Calculated properties

r²SCAN predicts that TiV2N3 [P-3m1, #164] has a density of 5.79 g/cm³, an energy above competing phases of 65 meV/atom, a cohesive energy of 6.22 eV/atom and a states at Fermi level of 0.36 per eV per atom.
r2SCAN+rVV10 predicts that V3Te2Se [C2/m, #12] has a density of 6.39 g/cm³, an energy above competing phases of 25 meV/atom and a cohesive energy of 4.50 eV/atom.
r²SCAN predicts that Mg2WFe [P4/nmm, #129] has a density of 6.70 g/cm³, an energy above competing phases of 116 meV/atom, a cohesive energy of 3.90 eV/atom and a states at Fermi level of 0.73 per eV per atom.
r²SCAN gives Ga5Si [P-1, #2] a density of 5.34 g/cm³, an energy above competing phases of 29 meV/atom, a cohesive energy of 3.12 eV/atom and a states at Fermi level of 0.14 per eV per atom.
r2SCAN+rVV10 gives Y2GaP3 [P2/m, #10] (no spin) a density of 4.27 g/cm³, a cohesive energy of 4.97 eV/atom and a states at Fermi level of 0.049 per eV per atom.
r²SCAN predicts that ordered Sn0.25Ge0.25Si0.5 [R32, #155] (no spin) has a density of 4.14 g/cm³ and a cohesive energy of 4.06 eV/atom.
r²SCAN predicts that LaY2GaO6 [P21, #4] has a density of 5.57 g/cm³, an energy above competing phases of 29 meV/atom and a cohesive energy of 6.60 eV/atom.
r²SCAN gives copper(I) hexafluoroarsenate [R-3, #148] a density of 4.06 g/cm³, an energy above competing phases of 94 meV/atom and a cohesive energy of 3.52 eV/atom.
r²SCAN predicts that ZnScO [R-3] has a density of 5.02 g/cm³, an energy above competing phases of 75 meV/atom, a cohesive energy of 5.01 eV/atom and a states at Fermi level of 0.24 per eV per atom.
r²SCAN predicts that Ga5Ge2 [Cmc21, #36] has a density of 5.08 g/cm³, an energy above competing phases of 7 meV/atom and a cohesive energy of 3.13 eV/atom.
r²SCAN predicts that Co4Ni4Pd [I4/mmm, #139] has a density of 9.52 g/cm³, an energy above competing phases of 61 meV/atom, a cohesive energy of 4.59 eV/atom and a states at Fermi level of 1.07 per eV per atom.
r²SCAN predicts that CoNi2Ge2 [P21/m] has a density of 8.68 g/cm³, an energy above competing phases of 47 meV/atom, a cohesive energy of 4.52 eV/atom and a states at Fermi level of 0.43 per eV per atom.